1. additional hafnium atom in the amorphous Ru50Ta50 matrix, relaxed from the largest voids, site-averaged: r2SCAN (remark: a learned potential made the glass) Bader charge of Hf (at rest) 1.29 e, Bader volume of Hf (at rest) 13.5 Å³, magnetic moment of Hf (at rest) 0.0 μB, distance from Hf to its nearest atom (at rest) 2.58 Å
2. gaseous Co(tBu-dad)⁺, cation of: (1,4-di-tert-butyl-1,4-diazabutadiene)cobalt: ωB97M-V//ωB97X-D3(BJ) ground-state spin multiplicity 3
3. TiB2 [P6/mmm], Ru dissolved, element-rich limits at μi = μi(pure element) or where a vacancy formation energy reaches zero, other compounds neglected: optB86b-vdW on r²SCAN geometries (remark: not checked against measurements; may not be converged with the cell's size; this route is in doubt) equilibrium activation energy of diffusion as an interstitial, from its most stable site (Ti-rich) 7.03 eV, equilibrium activation energy of diffusion as an interstitial, from its most stable site (B-rich) 10.32 eV
4. initially bare bixbyite In2O3(111), after replacing 10.1 O per nm² by S, reaction O(surface) + H2S(g) → S(surface) + H2O(g), 1.78 nm^2 surface supercell: RPA@PBEsol//r²SCAN+rVV10 (remark: not checked against measurements; a rebuilt layer, which a real surface needn't reach) mean reaction energy (from zero up to this coverage) -0.59 eV